First-principles data

r2SCAN+rVV10 gives GeSe2 in Fdd2 an atomic volume of 29.2 Å^3/atom.

DFT-r2SCAN predicts that a (110)-oriented MoO3 surface in Pna21 (terminated by a half-occupied layer of O over a half-occupied layer of O and Mo2O3) has a depth of empty surface states below the conduction band minimum of 0.17 eV and a directionally averaged tensile surface stress of 0.9 N/m.

DFT-r2SCAN gives Ag4P2S7 in C2/c a ΔEf of -0.26 eV per atom.

DFT-r2SCAN predicts that a (100)-oriented La2Pd4InSn3 surface in P-4m2 (terminated by LaPd2InSn over LaPd2Sn2) has a work function Φ of 4.01 eV.

DFT-HSE06 gives the (10-1) surface of BaAu2(SO4)4 in C2/m (ending in 2 O over 2 O and S2O2, from the bulk band edges) an EA of 5.74 eV.

r2SCAN+rVV10 predicts that Ni(SCN)2 in C2/m has a theoretical monolayer energy gap of 1.47 eV and a theoretical smallest monolayer direct gap within a single spin channel of 2.15 eV.

DFT-r2SCAN gives a (111)-oriented Co2Al9 surface in P21/c (terminated by Al over Al and 2 Al) an Al surface-atom displacement along the outward normal, referenced to the slab center of -0.12 Å.

DFT-r2SCAN gives a dilute Al solute in PrPdZn in P-62m (remark: it replaces Zn) an enthalpy of dissolution per solute atom at saturation of 0.03 eV and a volume change ΔV of 1.6 Å³ per solute atom.